Computed values

Co4P3S [Pm] by r2SCAN+rVV10 → density ρ 6.48 g/cm^3, signed distance to the hull of all other phases (positive above) 124 meV atom⁻¹, cohesive energy (E$_{coh}$) 4.63 eV atom⁻¹, electronic density of states at the Fermi level N(E$_F$) 0.31 per eV per atom
cubic CsBeVO$_4$ [F$\bar{4}$3m, cubic] by r2SCAN meta-GGA → density ρ 3.71 g/cm^3, signed distance to the hull of all other phases (positive above) -11 meV atom⁻¹, cohesive energy (E$_{coh}$) 5.62 eV atom⁻¹
rhombohedral AlSiS$_3$ [R$\bar{3}$, rhombohedral] by r2SCAN+rVV10 → density ρ 2.60 g/cm^3, signed distance to the hull of all other phases (positive above) 40 meV atom⁻¹, cohesive energy (E$_{coh}$) 4.49 eV atom⁻¹
triclinic MgMn$_4$N$_5$ [P1, triclinic] by r2SCAN meta-GGA → density ρ 4.70 g/cm^3, signed distance to the hull of all other phases (positive above) 179 meV atom⁻¹, cohesive energy (E$_{coh}$) 4.37 eV atom⁻¹, electronic density of states at the Fermi level N(E$_F$) 0.28 per eV per atom
trigonal MoAs$_2$Te$_2$ [P3m1, trigonal] by optB86b-vdW → density ρ 6.53 g/cm^3, signed distance to the hull of all other phases (positive above) 27 meV atom⁻¹
hexagonal ScZn$_3$As$_3$ [P6$_3$mc, hexagonal] by r2SCAN meta-GGA → density ρ 5.48 g/cm^3, signed distance to the hull of all other phases (positive above) 30 meV atom⁻¹, cohesive energy (E$_{coh}$) 3.02 eV atom⁻¹
Ta36AuSi17C18 [P-6m2] by r2SCAN meta-GGA → density ρ 12.39 g/cm^3, signed distance to the hull of all other phases (positive above) 82 meV atom⁻¹, cohesive energy (E$_{coh}$) 7.59 eV atom⁻¹, electronic density of states at the Fermi level N(E$_F$) 0.29 per eV per atom
tetragonal LuWO$_4$Cl [P4/nmm, tetragonal] by r2SCAN meta-GGA → density ρ 5.54 g/cm^3, signed distance to the hull of all other phases (positive above) 10 meV atom⁻¹, cohesive energy (E$_{coh}$) 6.35 eV atom⁻¹
tetragonal Na$_2$BeSiSe$_4$ [I$\bar{4}$, tetragonal] by r2SCAN meta-GGA → density ρ 3.53 g/cm^3, signed distance to the hull of all other phases (positive above) 26 meV atom⁻¹, cohesive energy (E$_{coh}$) 3.56 eV atom⁻¹
hexagonal Co$_3$RhIr$_2$ [P$\bar{6}$2m, hexagonal] by r2SCAN meta-GGA → density ρ 14.39 g/cm^3, cohesive energy (E$_{coh}$) 5.64 eV atom⁻¹, electronic density of states at the Fermi level N(E$_F$) 0.737 per eV per atom
triclinic TlFe(CO$_3$)(SeO$_3$) [P1, triclinic] by r2SCAN+U+rVV10 → density ρ 5.43 g/cm^3, signed distance to the hull of all other phases (positive above) 15 meV atom⁻¹
orthorhombic Mn$_7$Ni$_2$Al$_7$ [Pmmm, orthorhombic] by r2SCAN meta-GGA → density ρ 5.53 g/cm^3, signed distance to the hull of all other phases (positive above) 55 meV atom⁻¹, cohesive energy (E$_{coh}$) 3.89 eV atom⁻¹, electronic density of states at the Fermi level N(E$_F$) 0.49 per eV per atom
Cs2Te2 [Cmce] by r2SCAN+rVV10 → density ρ 4.47 g/cm^3, signed distance to the hull of all other phases (positive above) 58 meV atom⁻¹, cohesive energy (E$_{coh}$) 2.69 eV atom⁻¹
cubic MnAs$_2$ [Pa$\bar{3}$, cubic] by r2SCAN meta-GGA → density ρ 6.09 g/cm^3, signed distance to the hull of all other phases (positive above) 46 meV atom⁻¹, electronic density of states at the Fermi level N(E$_F$) 0.17 per eV per atom
orthorhombic LiMgAl$_3$P$_4$ [Pmn2$_1$, orthorhombic] by r2SCAN meta-GGA → density ρ 2.23 g/cm^3, signed distance to the hull of all other phases (positive above) 64 meV atom⁻¹, cohesive energy (E$_{coh}$) 3.80 eV atom⁻¹
cubic Mg$_4$W$_{13}$Ru$_{12}$ [I$\bar{4}$3m, cubic], without spin polarization by r2SCAN meta-GGA → density ρ 13.81 g/cm^3, cohesive energy (E$_{coh}$) 6.32 eV atom⁻¹, electronic density of states at the Fermi level N(E$_F$) 0.743 per eV per atom
hexagonal BaNb$_3$O$_6$ [P6$_3$22, hexagonal] by r2SCAN meta-GGA → density ρ 5.66 g/cm^3, signed distance to the hull of all other phases (positive above) 24 meV atom⁻¹, cohesive energy (E$_{coh}$) 6.70 eV atom⁻¹, electronic density of states at the Fermi level N(E$_F$) 0.21 per eV per atom
trigonal CuMg$_3$AlTe$_5$ [P3m1, trigonal] by r2SCAN+rVV10 → density ρ 5.01 g/cm^3, signed distance to the hull of all other phases (positive above) 79 meV atom⁻¹, cohesive energy (E$_{coh}$) 3.28 eV atom⁻¹
Re4Ru12Si16H [R3], no spin by r2SCAN meta-GGA → density ρ 9.42 g/cm^3, cohesive energy (E$_{coh}$) 6.06 eV atom⁻¹, electronic density of states at the Fermi level N(E$_F$) 0.38 per eV per atom
cubic inverse perovskite Ba$_3$SbN by r2SCAN meta-GGA → density ρ 5.43 g/cm^3, cohesive energy (E$_{coh}$) 3.71 eV atom⁻¹
Cd21NiSe22 [P-1] by HSE06 hybrid DFT → density ρ 6.68 g/cm^3, signed distance to the hull of all other phases (positive above) 163 meV atom⁻¹
kotoite-type trimagnesium diborate by r2SCAN meta-GGA → density ρ 3.10 g/cm^3, signed distance to the hull of all other phases (positive above) -11 meV atom⁻¹, cohesive energy (E$_{coh}$) 6.03 eV atom⁻¹; vs experiment: density = 3.11 g/cm³ (kotoite)
monoclinic stannous sulfide (SnS) [Cc, monoclinic], without spin polarization by r2SCAN+rVV10 → density ρ 4.88 g/cm^3, cohesive energy (E$_{coh}$) 3.76 eV atom⁻¹; vs experiment: SnS (GeS type, Pnma): density = 5.19 g/cm³ (X-ray density, X-ray diffraction); SnS (Pnma): cohesive energy = 682 kJ/mol (heats of formation)
W [Pm-3n], no spin by r2SCAN meta-GGA → density ρ 18.92 g/cm^3, cohesive energy (E$_{coh}$) 7.86 eV atom⁻¹, electronic density of states at the Fermi level N(E$_F$) 0.302 per eV per atom; vs experiment: W (Im-3m): cohesive energy = 8.66 eV per atom (0 K); W (β (A15, Cr3Si type), Pm-3n): density = 19.1 g/cm³ (pycnometric)